Simulation summary

Ru at the Σ19 (331)[1-10] symmetric tilt grain boundary in fcc Cu, substituting on the most compressed Cu site, one solute atom per 1.11 nm² by r²SCAN (remark: this method missed its lab check) → impurity segregation energy with respect to the substitutional position in bulk Cu (negative = attractive) 0.12 eV
interfacial Ti in the Cu(111)/TaN(111) coincidence cell (rocksalt TaN terminated by Ta), substituting for Cu 3.1 Å from the interface plane, one solute atom per 0.72 nm², matched at 13:9 surface cells, rotated by 13.9°, TaN strained by -2.3% and -2.3% by r²SCAN (remark: not checked against measurements; an idealized interface, with no sites tried inside the TaN; the partner has distorted) → impurity segregation energy with respect to the substitutional position in bulk Cu (negative = attractive) -0.24 eV
La at the Cu(111)/TiN(111) coincidence interface with N-terminated TiN, substituting for Cu 0.8 Å from the interface plane, one solute atom per 0.66 nm², matched at 4:3 surface cells, rotated by 30°, TiN strained by -2.4% and -2.4% by r²SCAN (remark: not checked against measurements; an idealized interface, with no sites tried inside the TiN; may depend strongly on the coverage; the two sides sheared, so it depends on the coverage) → impurity segregation energy with respect to the substitutional position in bulk Cu (negative = attractive) -1.94 eV
Zn segregated to the coincidence interface between Cu(111) and N-terminated wurtzite AlN(000-1), substituting on the most open Cu site, one solute atom per 0.72 nm², matched at 13:9 surface cells, rotated by 13.9°, AlN strained by -2.2% and -2.2% by r²SCAN (remark: not checked against measurements; an idealized interface, with no sites tried inside the AlN; the cell's two interfaces act on each other across the thin layer) → impurity segregation energy with respect to the substitutional position in bulk Cu (negative = attractive) -0.54 eV
Mn at the coincidence interface of Cu(111) with two sheets of 2H-MoS2, substituting for Cu 1.1 Å from the interface plane, one solute atom per 1.04 nm², matched at 19:12 surface cells, rotated by 6.6°, MoS2 strained by -0.2% and -0.2% by r2SCAN+rVV10 (remark: not checked against measurements; an idealized interface, with no sites tried inside the MoS2) → impurity segregation energy with respect to the substitutional position in bulk Cu (negative = attractive) 0.03 eV